DFT results

DFT (PBEsol) gives the band of the scissor of SiH2 bonded to Ge and Si (one mode per cell) at the reacting site after the step Si2H6(g) → Si2H5* + H* (at two bonded surface atoms (bare Ge and bare Ge)) on otherwise H-saturated Si(110) surface (1.3 nm² cell) (remark: the product may have lower forms) a vibrational frequency in the harmonic approximation of 858 cm^-1. DFT (PBEsol) predicts that the band of the O-H stretch of weakly hydrogen-bonded OH bonded to Si (the lower in wavenumber of 2 such; one mode per cell) at the reacting site after the step O-H* + HfCl4 → O-HfCl3* + HCl on Q³ α-cristobalite SiO<sub>2</sub>(101) surface (4.9 SiOH nm⁻²) (1.6 nm² cell) (remark: such values missed their lab check in r2SCAN+rVV10; the product may have lower forms) has a vibrational frequency in the harmonic approximation of 3441 cm^-1. r2SCAN+rVV10 predicts that the band of the C-H stretch of CH3 bonded to C (the 3rd highest in wavenumber of 3 such; one mode per cell) at the reacting site after the step Hf(NEtMe)4 → Hf(NEtMe)3* + NEtMe* on pristine β-Si<sub>3</sub>N<sub>4</sub>(0001) (1.5 nm² cell) (remark: such values missed their lab check in r2SCAN+rVV10; the product may have lower forms) has a vibrational frequency in the harmonic approximation of 2906 cm^-1, a Morse-estimated fundamental ν<sub>01</sub> of 2777 cm^-1 and a harmonic band position after H → D exchange of 2108 cm^-1. HSE06 at r2SCAN's lattice predicts that Ba on Hf's site next to N on O's site in monoclinic HfO2 (space group P21/c) (charge +2, at a 3-fold site of O, C1 symmetry, local vibrational mode: the 2nd highest of 2, an asymmetric O-N-O stretch) (remark: its lab check passed, but had no case like this) has a vibrational frequency in the harmonic approximation of 1001 cm^-1. PBEsol at r2SCAN's lattice gives interstitial H next to interstitial H in θ-Al2O3 (space group C2/m) (charge 0, Cs symmetry, local vibrational mode: the 2nd highest of 5, mainly a rattling of the whole H2 molecule) a vibrational frequency in the harmonic approximation of 1264 cm^-1. r2SCAN meta-GGA gives an oxygen–vacancy defect pair (O<sub>Se</sub>–V<sub>W</sub>) in 2H-WSe<sub>2</sub> (2H polytype, at the measured lattice, charge 0, Cs symmetry, local vibrational mode: the highest of 4) (remark: the ground state's spin is unsure) a vibrational frequency in the harmonic approximation of 604 cm^-1 and a harmonic vibrational frequency with ¹⁸O substituted for ¹⁶O at the defect O atom of 572 cm^-1. rev-vdW-DF2 gives the band of the Ge-Cl stretch of Cl bonded to Ge (one mode per cell) at the reacting site after the step Ge-H* + HfCl4 → Ge-Cl* + HfHCl3 on Ge(100)-(2×1), with one H on each dimer atom (1.3 nm² cell) (remark: the product may have lower forms) a vibrational frequency in the harmonic approximation of 359 cm^-1.